Computed values

Compound, System, Method, Remark, Result
amorphous Ta2O5 with 4.7 OH per nm², "H2O adsorbed on a full inhibitor layer of acetic acid (bound by AcOH + OH* → C2H3O2* + H2O; 3.9 per nm²), 1.27 nm² cell, gas at 10 Pa", transition-state theory on HSE06-D3(BJ)//r²SCAN+rVV10, r2SCAN+rVV10 missed its lab check on layers' densities and losses; includes a rearrangement of the surface; one patch of a glass that a learned potential made; the reference surface relaxed to a lower form; the slab has a lower form, "log10 θeq of the intact molecule at 250 °C, neglecting reactions -3.0"
Ge–O bond cleavage in Ge(OH)3-OGeH3 (a cluster model of GeO2) by OH⁻ in aqueous solution, "3 further explicit waters, etchant at 1 mol/L, associative path", PBE0-D3(BJ)/SMD//B3LYP-D4, this method missed its lab check, "ΔG‡(25 °C, largest rise from reactants or any earlier minimum) 38.9 kJ/mol; log10 of the Eyring rate constant per bond (s⁻¹) at 25 °C and 1 M etchant 6.0"
Si(110) with adsorbed H covering the rest of the surface, "band of the bend of SiH bonded to three Si (4 modes per cell) at the reacting site after the step SiH3CH3(g) → SiH2CH3* + H* (at two bonded surface atoms (bare Si and bare Si)), 1.3 nm² cell", r²SCAN+rVV10, the product may have lower forms, harmonic band position averaged over modes with intensities as weights 639 cm^-1; harmonic frequency ω of the deuterated analog (D for H) 488 cm^-1
bilayer of WSSe (S-W-Se from the bottom) on WSSe (Se-W-S from the bottom) midway between AbA BcB and AbA CaC stacking, "sites lettered from the bottom, anions in capitals, in an applied vertical field D/ε0, positive upward, atoms held fixed", DFT-LDA, not checked against measurements, energy relative to AbA BcB stacking at 2 V/nm 18.28 meV per unit cell